First-principles data

PBEsol gives W6Fe7 (R-3m) (remark: doubtful) a calculated band gap of 0.0 eV.